crystal & symmetry & system & theory & remark & result \\
\hline
CaGa3Al & #107 & - & DFT-PBEsol & - & DOS near EF (about ±0.2 eV) 0.202 states/eV per atom; Drude ħω_p (rms average over x, y and z) 4.718 eV; ωp (basal plane) 5.436 eV; unscreened plasma frequency along c 2.773 eV; product of resistivity and electron mean free path, averaged over directions 22.59 10⁻¹⁶ Ω m²; ab-plane ρ × λ 17.52 10⁻¹⁶ Ω m² \\
HfZr2Zn3 & #123 & - & DFT-PBEsol & doubtful & intrinsic resistivity at 300 K 30.0 μΩ-cm \\
NbTiGe & #139 & on the lattice of HfTiGe & DFT-PBEsol & - & DOS near EF (about ±0.2 eV) 0.713 states/eV per atom \\
antifluorite K2S & - & - & mBEEF & - & computed band-gap energy 3.07 eV \\
CaYLiS3 & #12 & - & r2SCAN+rVV10 & - & formation energy per atom -2.28 eV per atom \\
Fe2Se3 & R-3c & - & DFT-r2SCAN & - & formation energy per atom -0.13 eV per atom \\
CaRuAs & P-6m2 & - & rMS-RPBEl & - & volume per atom 21.9 Å3/atom \\
TiSn3S8 & R-3m & - & DFT-r2SCAN & - & volume per atom 22.9 Å3/atom \\